Q: What does rev-vdW-DF2 on r2SCAN+rVV10 geometries give for the reaction As-Se + HF → As-F + H-Se of one molecule with one As-Se bond in amorphous As2Se3 (at one 2.41 Å bond picked for a low transition state, with the attacked As bonded to 3 Se, and the leaving Se to 2 As at an angle of 89° to the bond) (remark: the same calculation in r2SCAN+rVV10 missed its lab check on reaction energies; a learned potential made the glass)?
A: The reaction energy (from the free gas and the empty glass, negative if favourable) is 0.16 eV.

Task: estimate the DFT-HSE06 result for a substitutional Ca impurity at the In site in InAl3As4 (P-43m) (chemically ordered alloy) (remark: not converged with the cell's size; not checked against measurements).
Answer: zero phonon line (electron capture at charge 0) 1.89 eV, relaxation energy (electron capture at charge 0) 0.27 eV, mean phonon energy (electron capture at charge 0) 26 meV, lower bound on the Huang Rhys factor (electron capture at charge 0) 10.0, classical barrier to nonradiative capture (electron capture at charge 0) 2.49 eV and emission peak if radiative (electron capture at charge 0) 1.62 eV

Task: estimate the harmonic transition-state theory on optB88-vdW//rev-vdW-DF2 result for the reaction CH3OH* + I* → CH3O* + HI* on Mo(321) precovered with 5.4 I per nm² (1.11 nm² cell) (remark: the same calculation in rev-vdW-DF2 missed its lab check on clean surfaces' barriers).
Answer: log10 of the forward rate constant in s⁻¹ (200 °C, per site at unit coverages) 9.3, log10 of the forward rate constant in s⁻¹ (300 °C, per site at unit coverages) 9.9, log10 of the forward rate constant in s⁻¹ (400 °C, per site at unit coverages) 10.4 and log10 of the backward rate constant in s⁻¹ (300 °C, per site at unit coverages) 8.9

Task: estimate the B3LYP-D4/C-PCM result for the aqueous cleavage of the Ge-O bond of Ge(OH)3-OSiH3 (a cluster model of SiGe's oxide) by OH⁻ (1 further explicit water, etchant at 1 mol/L, associative path) (remark: this method missed its lab check; with so few waters the barrier may be far off).
Answer: Gibbs energy rise at 25 °C (between the two points that set ωB97M-V's barrier) 27.7 kJ/mol

Task: estimate the r2SCAN ΔSCF result for La on Zr's site next to a vacancy of O in HfZrO4 (Pc) (polar orthorhombic phase, Hf and Zr in alternate (001) planes, charge -1, on the O site with 2 Zr at 2.04 to 2.16 Å and 1 Hf at 2.13 Å, atom: Zr with 6 O at 2.03 to 2.27 Å, 2.2 Å from the defect) (remark: such values missed their lab check, which had only other elements).
Answer: core-level Zr 3d binding-energy shift (relative to the perfect crystal) -1.32 eV, initial-state part of the Zr 3d shift (relative to the perfect crystal) -0.62 eV and final-state (screening) part of the Zr 3d shift (relative to the perfect crystal) -0.70 eV

Task: estimate the r2SCAN-D4/SMD//B3LYP-D4 result for HCl attack on a Ga(OH)2(H2O)-AsH2 cluster representing GaAs with Ga–As bond rupture in aqueous medium (1 M pre-complexed etchant, +3 explicit H2O, new metal-ligand bond forms first) (remark: this method missed its lab check; in ωB97M-V/SMD it lies below a neighboring minimum, so is no barrier from that side; includes the metal's uptake of water; the metal may hold too few waters).
Answer: Gibbs energy of the third transition state relative to the separated reactants (Ga-As breaks, 25 °C) -17.7 kJ/mol

Q: What does r2SCAN+rVV10 give for an O atom (in C5O5W; bonded to C; O-C 1.14 Å; one of 3 alike) of the adsorbed product of the step W(CO)6 → W(CO)5* + CO* on bare (111)-oriented iridium surface (surface coverage 0.98 nm⁻²) (remark: the product may have lower forms)?
A: The height above the adsorbate-free surface's top heavy atom is 3.6 Å.

Task: estimate the DFT-HSE06 result for Zn on Ga's site next to interstitial F in wurtzite GaN (P63mc) (in its lowest form at each charge) (remark: not checked against measurements).
Answer: transition level above valence band (0/-1) 1.34 eV, pressure coefficient of the transition level's height above the valence band (0/-1) 0 meV/GPa and pressure coefficient of the transition level's depth below the conduction band (0/-1) 38 meV/GPa

Q: What does ωB97X-D3(BJ) give for the gas-phase ligand exchange Ir(EtCp)(cod) + AlCl3 → Ir(cod)Cl + Al(EtCp)Cl2 (cod: 1,5-cyclooctadiene)?
A: The reaction entropy at 298 K and 1 bar is 34.5 J/(mol K) and the zero-point contribution to the reaction enthalpy is -0.5 kJ/mol.

Q: What does r2SCAN with HSE06 band edges give for a substitutional C impurity at the O site in ZnO (zinc oxide) (best-case growth conditions for incorporation, μ_C = 0 eV and μ_O = -3.28 eV with the elemental standard states as zero) (remark: an unsure finite-size correction; not checked against measurements)?
A: The formation energy with Fermi level at valence band top (charge +6) is -1.23 eV.

Q: What does transition-state theory with Eckart tunneling on ωB97M-V//ωB97X-D3(BJ) give for the gas-phase silylation Cu(dmap)2 + Si2H6 → Cu(SiH3)(dmap) + SiH3OCH(CH2N(CH3)2)(CH3) (dmap: 1-dimethylamino-2-propoxide) (remark: not checked against measurements)?
A: The log10 of the rate constant in cm³ molecule⁻¹ s⁻¹ (100 °C, high-pressure limit) is -20.9, the log10 of the rate constant in cm³ molecule⁻¹ s⁻¹ (200 °C, high-pressure limit) is -19.8, the log10 of the rate constant in cm³ molecule⁻¹ s⁻¹ (300 °C, high-pressure limit) is -19.1 and the log10 of the rate constant in cm³ molecule⁻¹ s⁻¹ (400 °C, high-pressure limit) is -18.5.

Task: estimate the optB86b-vdW on r2SCAN geometries result for vacancy-assisted K migration in Ti3SiC2 (titanium silicon carbide) (P63/mmc) (substitutional on the Si site, paired with V_Si) (remark: the same calculation in r2SCAN missed its lab check).
Answer: activation energy of diffusion at a fixed vacancy concentration 0.95 eV

Task: estimate the PBEsol on HSE06 geometries result for C on O's site next to Y on Hf's site in monoclinic HfO2 (P21/c) (charge 0, spin 1/2, on the O site with 3 Hf at a mean 2.08 Å, about C1 symmetry, nucleus: Hf with 7 O at 2.05 to 2.22 Å, 3.09 Å from the atom with the most spin).
Answer: net spin on the atom (in its Voronoi cell) 0.009 electrons

Q: What does DD-PBE0 on HSE06 geometries give for Ni on Al's site in alpha-Al2O3 (R-3c) (charge 0, spin 1/2, about C1 symmetry, nucleus: O with 3 Al at 1.84 to 1.94 Å and 1 Ni at 1.94 Å, 1.94 Å from the atom with the most spin) (remark: the sign means little, as η is near 1)?
A: The quadrupole coupling eQVzz/h of ¹⁷O is -3.22 MHz.

Task: estimate the RPBE on r2SCAN geometries result for Li-for-W substitution in amorphous Ta40W35Si25 (avg. over sites) (remark: not checked against measurements; a learned potential made the glass; only 2 sites gave a value).
Answer: substitution energy (against bulk Li and bulk W) 0.45 eV

Q: What does DFT-HSE06 give for Fe on Ge's site in rutile GeO2 (P42/mnm) (charge +1, spin 3/2, about D2h symmetry, nucleus: O with 1 Fe at 1.88 Å and 2 Ge at 1.91 Å, 1.88 Å from the atom with the most spin, mean of 2 alike)?
A: The isotropic ¹⁷O hyperfine coupling a is -3.84 MHz, the axial ¹⁷O hyperfine coupling b (A∥ = a + 2b) is 4.49 MHz, the quadrupole coupling eQVzz/h of ¹⁷O is 8.75 MHz, the field-gradient asymmetry η is 0.60, the net spin on the atom (in its Voronoi cell) is -0.017 electrons and the net s spin on the atom (in its PAW sphere) is 0.001 electrons.

Task: estimate the r2SCAN with half a core hole result for an O atom (of a hydroxyl; neighbours In at 2.23 Å (which has 5 O), In at 2.25 Å (5 O), In at 2.29 Å (6 O); H at 0.993 Å; 0.99 Å from the defect) at interstitial H (charge +1; as a hydroxyl; nearest metals Zn at 2.3 Å, In at 2.6 Å, In at 2.7 Å, In at 2.8 Å and In at 3.0 Å) in amorphous In-Zn oxide (In:Zn = 2:1) (remark: such values missed their lab check; a learned potential made the glass).
Answer: shift of the onset of the O K-edge absorption (relative to the same atom without the defect) 2.06 eV and shift of the centroid of the O K-edge absorption (relative to the same atom without the defect) 1.55 eV

Task: estimate the LDA on r2SCAN+rVV10 geometries result for an unsupported (111) nanosheet comprising 6 cationic layers of orthorhombic Pca21-ZrO2 (polar axis c, 1 OH⁻ on the positive face and 1 H⁺ on the negative face, with 2 Al for Zr and 1 O vacancy per 46 Å² cell, dopants in the outermost cation layer at the negative face) (remark: not checked against measurements; includes a lasting rearrangement of the host; sensitive to the arrangement of H).
Answer: change on doping in the vacuum-level step (polarization's positive face minus polarization's negative face) -0.87 eV

Q: What does LC-ωPBE-D3(BJ)/SMD//B3LYP-D4 give for HF2⁻ attack on a Si(OH)3-Ge(GeH3)3 cluster representing SiGe with Si–Ge bond rupture in aqueous medium (associative pathway, 3 additional explicit waters, etchant concentration 1 mol/L) (remark: this method missed its lab check)?
A: The Gibbs energy of the product complex relative to the separated reactants (25 °C) is -74.5 kJ/mol.

Q: What does RPBE//rev-vdW-DF2 give for SiCl4* → SiCl3* + Cl* over Si-terminated CoSi2(111) in the presence of 3.6 CO per nm² (simulation cell of 1.12 nm² in the surface plane) (remark: the reactant is unbound in this method, so this means little)?
A: The activation barrier from the adsorbed reactant is 1.68 eV.

Q: What does harmonic transition-state theory on r2SCAN+rVV10//rev-vdW-DF2 give for the reaction Ru(tmm)(CO)3* → Ru(CO)3* + tmm* on Ru(10-15) precovered with 8.9 NH per nm² (1.69 nm² cell, tmm: trimethylenemethane) (remark: the same calculation in rev-vdW-DF2 missed its lab check on clean surfaces' barriers; no saddle, as the path falls straight to the products; may be too fast, as any rise to the separated fragments isn't counted)?
A: The log10 of the forward rate constant in s⁻¹ (200 °C) is 13.0, the log10 of the forward rate constant in s⁻¹ (300 °C) is 13.1, the log10 of the forward rate constant in s⁻¹ (400 °C) is 13.1 and the log10 of the reaction probability per collision from the gas (300 °C, if the layer doesn't block it) is 0.0.

Q: What does ωB97M-V/SMD//B3LYP-D4 give for the first transition state in the aqueous cleavage of the In-O bond of In(OH)2(H2O)-OSn(OH)3 (a cluster model of an oxide of In, Ga, Zn or Sn, such as IGZO or ITO) by HF2⁻ (3 further explicit waters, etchant at 1 mol/L, a path on which the metal first binds the new group; at this point: In-F forms and H transfer)?
A: The In-O Wiberg bond order (bond to the leaving group) is 0.40, the intrinsic atomic orbital charge on the central In is 1.59 e, the intrinsic atomic orbital charge on the leaving O is -0.88 e and the In-F Wiberg bond order (forming bond) is 0.08.

Task: estimate the ωB97M-V/SMD//B3LYP-D4 result for H3PO4 attack on a Si(OH)2F-OSi(OH)3 cluster representing SiO2 with Si–O bond rupture in aqueous medium (no extra explicit waters, [etchant] = 1 mol/L, by an associative mechanism) (remark: this method missed its lab check).
Answer: Gibbs energy of the product complex relative to the separated reactants (25 °C) 18.7 kJ/mol

Q: What does DFT-r2SCAN give for an O atom (bonded to 1 In and 3 Zn at 1.96 to 2.14 Å) in amorphous indium zinc oxide with an atomic In:Zn ratio of 1:3 (pristine structure from quench run 6) (remark: such values missed their lab check; a learned potential made the glass)?
A: The quadrupole coupling C_Q of ¹⁷O is -2.93 MHz and the field-gradient asymmetry η is 0.32.

Q: What does r2SCAN+rVV10 give for a surface Ti atom (bonded to 7 Si, and to F and C of the adsorbate; level with the adsorbate-free surface's top heavy atom; one of 2 alike) beside intact adsorbed CF2 on clean C54-TiSi2(001) slab (surface coverage 0.64 nm⁻²) (remark: the thin slab distorts; the surface is metastable, as it has a lower form; at best metastable, as a reacted form is lower)?
A: The shortest bond length Ti-Si is 2.54 Å, the longest bond length Ti-Si is 2.82 Å, the bond length Ti-F (to the adsorbate) is 2.39 Å and the bond length Ti-C (to the adsorbate) is 2.72 Å.

Task: estimate the DFT-r2SCAN result for an O atom (bonded to 3 Ga; 2.75 Å from the defect) at an O vacancy (charge 0; the missing O was bonded to 3 Ga; nearest metals Ga at 1.4 Å, Ga at 1.7 Å, Ga at 2.5 Å, Ga at 3.3 Å and Ga at 3.4 Å) in amorphous Ga2O3 (remark: such values missed their lab check; a learned potential made the glass).
Answer: quadrupole coupling C_Q of ¹⁷O 5.40 MHz and field-gradient asymmetry η 0.51

Q: What does PBEsol on rescaled r2SCAN geometries give for a freestanding 0.22 nm thick membrane with (110) surface orientation, made of Os2Al3 (I4/mmm) (1 monolayer, 300 K, transport along [1-1-1]) (remark: not checked against measurements)?
A: The ballistic conductance per width (Fermi level shifted by -0.2 eV) is 2.19 G₀/nm, the ballistic conductance per width (Fermi level shifted by -0.1 eV) is 2.36 G₀/nm, the ballistic conductance per width (Fermi level shifted by +0.1 eV) is 2.53 G₀/nm and the ballistic conductance per width (Fermi level shifted by +0.2 eV) is 1.99 G₀/nm.

Q: What does LAK on r2SCAN geometries give for an O atom (bonded to 3 Ga; 3.18 Å from the defect) at an O vacancy (charge 0; the missing O was bonded to 2 In and 1 Ga; nearest metals Ga at 1.4 Å, In at 2.1 Å, In at 2.5 Å, Ga at 2.9 Å and Ga at 3.3 Å) in amorphous indium gallium oxide with an atomic In:Ga ratio of 1:2 (remark: such values missed their lab check; a learned potential made the glass)?
A: The quadrupole coupling C_Q of ¹⁷O is 5.49 MHz.

Task: estimate the optB86b-vdW result for a bilayer of H-MoSeTe (Se-Mo-Te from the bottom) in AbA CbC stacking (atomic planes listed from the bottom, A/B/C for anions and a/b/c for cations) (remark: not checked against measurements; sensitive to the choice of valence shells).
Answer: energy relative to AbA BaB stacking 30.61 meV per unit cell and interlayer spacing between the facing atomic planes 3.409 Å

Task: estimate the DFT-r2SCAN result for the 9 non-hydroxyl O atoms (those within 4 Å of the defect) at interstitial H (charge +1; as a hydroxyl; nearest metals Zn at 2.4 Å, Ga at 2.4 Å, Zn at 2.6 Å, In at 2.7 Å and Ga at 2.8 Å) in amorphous In-Ga-Zn oxide (In:Ga:Zn = 1:1:4) (remark: not checked against measurements; a learned potential made the glass; includes a lasting rearrangement of the glass; without the cell's charged background, about 0.2 eV higher per unit of positive charge).
Answer: mean initial-state O 1s binding-energy shift (relative to the same atoms without the defect) 0.11 eV

Q: What does TASK on r2SCAN geometries give for C-doped BP (F-43m, 6.25% of P sites substituted, 2.7×10²¹ cm⁻³) (neutral dopants on a regular lattice, r2SCAN cell of the dopant-free crystal, SOC off) (remark: the same calculation in HSE06 missed its lab check)?
A: The theoretical change in the band gap (undoped host with as many holes in jellium) is 0.040 eV, the optical effective mass (undoped host with as many holes in jellium) is 0.404 m_e and the unscreened plasma energy (undoped host with as many holes in jellium) is 3.02 eV.

Task: estimate the r2SCAN+rVV10 result for the reaction Hf* + 4 F* + 4 HCl(g) → Hf vacancy + HfCl4(g) + 4 HF(g) at a top Hf atom (originally bonded to 6 F) on (-111) HfF4 surface (lateral cell area of 1.78 nm²) (remark: this method missed its lab check on which materials etch).
Answer: overall reaction energy per atom removed 3.72 eV